Simulation summary

non-crystalline InGaZnO₄ formed by cooling at 270 kelvin per picosecond, Ga atom (bonded to 4 O; 3.74 Å from the defect) at an O vacancy holding two H (charge 0; as two H on metals; the missing O was bonded to 2 In and 2 Ga; nearest metals Ga at 1.8 Å, In at 2.1 Å, Ga at 2.4 Å, In at 2.5 Å and In at 3.6 Å)
functional: LAK on r2SCAN geometries
remark: such values missed their lab check; a learned potential made the glass
⁷¹Ga NMR quadrupolar coupling parameter C_Q: 13.0 MHz

hydroxyl-covered monoclinic HfO₂(1̄11) with OH densities of 2.3 nm⁻² (terminal) and 2.3 nm⁻² (bridging), Si atom (bonded to 4 Cl, and to O of the surface) of intact adsorbed SiCl4, coverage 0.76 × 10¹⁴ cm⁻²
functional: r2SCAN on r2SCAN+rVV10 geometries
remark: at best metastable, as a reacted form is lower
Bader effective charge of silicon in the ground state: 2.94 e
Si Bader charge (core-hole state, incl. hole charge): 2.33 e
core-hole-induced increase in the adsorbate's Bader electron count (overestimates CT): 0.29

N1 V1 (No. 187), diffusion of interstitial Cu
functional: r2SCAN
q_Bader(Cu) at the transition state: 0.42 e
magnetic moment of Cu at the transition state: 0.01 μB
relaxation volume ΔV_rel at the transition state: 17.7 Å³
minimum Cu-N distance at the transition state: 1.77 Å
minimum Cu-V distance at the transition state: 1.98 Å

splitting of CHCC* into co-products CH* and C2* on the (321) face of molybdenum
functional: harmonic transition-state theory on optB88-vdW//rev-vdW-DF2
remark: the same calculation in rev-vdW-DF2 missed its lab check on barriers
log10(k_f/s⁻¹) at 200 °C: 4.0
log10(k_f/s⁻¹) at 300 °C: 5.5
log10(k_f/s⁻¹) at 400 °C: 6.6
log10(k_rev/s⁻¹) at 300 °C, per site at unit coverages: 3.1

gas-phase reaction VCl3(OH) → VCl3 + OH
functional: a collision-limit estimate on CCSD(T)//PBE0-D3(BJ)
remark: not checked against measurements; the program warned about an electronic state
maximum possible log10 k∞ at 200 °C, k∞ in s⁻¹: -23.5
maximum possible log10 k∞ at 300 °C, k∞ in s⁻¹: -16.4
maximum possible log10 k∞ at 400 °C, k∞ in s⁻¹: -11.4

alpha-quartz SiO₂ (No. 154), substitutional C impurity at the O site (C_O), overall spin moment 1 μB when the defect charge is +1, 2 μB when it is 0, metastable arrangement when it is +1
functional: HISS + one-dimensional multiphonon theory with HSE06 coupling
remark: one charge is never the lowest (negative U); such values missed their lab check badly, and real capture can be far faster
direct multiphonon hole capture cross-section at 300 K, charge state 0: 2.1e-17 cm²

O-deficient, Gd-doped monoclinic ZrO₂ (P21/c), 6.25% of cation sites holding Gd and 1.56% of O sites empty for charge neutrality, lattice-matched to the polar phase's (001) plane under +2% biaxial strain, own minimum-energy orientation, cation disorder from a single Zr₃₀Gd₂O₆₃ SQS
functional: r2SCAN
remark: not checked against measurements
short lattice constant of the pseudocubic cell: 5.199 Å
second-longest pseudocubic lattice parameter: 5.201 Å
long-axis lattice parameter of the pseudocubic cell: 5.398 Å

amorphous In-Ga-Zn oxide (In:Ga:Zn = 1:3:2), In atom (neighbours O at 2.06, 2.08, 2.12, 2.14 and 2.32 Å; nearest metal In at 3.24 Å; 4.77 Å from the defect) at an O vacancy (charge +1; the missing O was bonded to 2 Ga and 1 Zn; nearest metals Ga at 1.7 Å, Ga at 1.7 Å, Zn at 2.6 Å, Ga at 3.3 Å and Zn at 3.5 Å)
functional: r2SCAN
remark: a learned potential made the glass; this form is never the stable one in HSE06
s contribution to the local spin moment in the PAW sphere: 0.002 electrons
n_p↑ − n_p↓ within the atomic PAW sphere: 0.002 electrons
d-projected spin population within the atomic PAW sphere: 0.001 electrons

4H-SiC (No. 186), C on the Si site neighboring a Si monovacancy (C_Si–V_Si), 4H polytype, charge -1, Cs symmetry, local vibrational mode: the 2nd highest of 3, in a phonon gap
functional: PBEsol at r2SCAN's lattice
remark: its lab check passed, but had no case like this; the ground state's spin is unsure
harmonic wavenumber: 703 cm⁻¹

the second transition state in the aqueous cleavage of the Ti-N bond of Ti(OH)3-NHTi(OH)3 (a cluster model of the oxidised surface of a nitride of Ti) by H3PO4, 3 further explicit waters, etchant at 1 mol/L, a path on which the metal first binds the new group; at this point: Ti-N breaks
functional: ωB97M-V/SMD//B3LYP-D4
Wiberg bond index of the Ti–N bond to the leaving group: 0.06
IAO-derived charge of the titanium center: 1.51 e
leaving N atom charge (IAO): -0.90 e

Si3N4 on Si(111), N atom (bonded to 3 Si at 1.75 to 1.83 Å; 5.5 Å into the amorphous Si3N4 from the interface) in a stack
functional: PBEsol ΔSCF on HSE06 geometries
remark: atoms' shifts narrowly missed their lab check; one small model of the interface
N 1s binding energy shift relative to the average inside the amorphous Si₃N₄: 0.38 eV
initial-state N 1s core-level shift with respect to the average line position inside the a-Si₃N₄: 0.59 eV
core-hole screening contribution to the N 1s shift with respect to the average line in the interior of the amorphous Si₃N₄: -0.21 eV

amorphous Ta2O5 with 4.7 OH per nm², reaction [C5H13O2Si]* + Ru(tmm)(CO)3 → [C5H13O2Si]Ru(tmm)(CO)2* + CO (Ru(tmm)(CO)3 = tricarbonyl(trimethylenemethane)ruthenium) at a full inhibitor layer of trimethoxy(propyl)silane (bound by Si(nPr)(OMe)3 + H* → SiC5H13O2* + CH4O; 1.6 per nm²), 1.27 nm² cell, gas at 10 Pa
functional: transition-state theory on rev-vdW-DF2//r2SCAN+rVV10
remark: not checked against measurements; an unconfirmed saddle; one patch of a glass that a learned potential made; the slab has a lower form; with estimated vibrations
log10(net TOF / s⁻¹) at 150 °C, without competing reactions: -16.5
log10(net TOF / s⁻¹) at 250 °C, without competing reactions: -13.5
log10(net TOF / s⁻¹) at 350 °C, without competing reactions: -11.3

2H-WSe2 (P63/mmc), Pd on W's site
functional: DD-RSH-CAM
ZPL energy for electron capture by the 0 charge state: 0.77 eV
Franck–Condon relaxation energy on electron trapping by the 0 charge state: 0.06 eV
peak emission energy E_em for electron capture at charge 0 (if radiative): 0.70 eV
free-to-bound emission linewidth at 300 K (electron capture in charge state 0): 0.13 eV

Si-Ge bond breaking by HF₂⁻(aq) in SiGe modeled as a Si(SiH₃)₂(OH)-GeH₃ cluster, 1 M etchant, 3 more waters treated explicitly, associative channel
functional: ωB97M-V/SMD//B3LYP-D4
remark: this method missed its lab check; no saddle was found, so a constrained structure stands in for it
electronic energy of the silicon–germanium bond cleavage transition state (TS2) referenced to the infinitely separated reactants: 6.7 kJ mol⁻¹

CuBi (Pmma), r2SCAN structure, axes b < a < c
functional: HSE06
remark: without dispersion, so weakly bound layers or chains may lie too far apart
(ρ₀λ)_a, constant mean free path: 12.0 ×10⁻¹⁶ Ω m²
resistivity–mean free path product for transport along b, constant-λ approximation: 15.9 ×10⁻¹⁶ Ω m²
ρ₀λ product along c (constant mean free path approximation): 96.1 ×10⁻¹⁶ Ω m²
resistivity-mean free path product ρλ in the constant-λ approximation (from the orientationally averaged conductivity): 19.2 ×10⁻¹⁶ Ω m²

organosilicate glass (SiCOH) with two methyl groups to three Si (modelled as Si27C18O45H54), reaction Si-O + HCl → Si-Cl + H-O of one molecule with one Si-O bond, at one 1.63 Å bond picked for a low transition state, with the attacked Si bonded to 3 O and 1 C, and the leaving O to 2 Si at an angle of 140° to the bond
functional: r2SCAN+rVV10
remark: not checked against measurements; the glass is a bond-switching model
pre-reactive complex energy relative to the separated reactants (free molecule and empty glass): -0.39 eV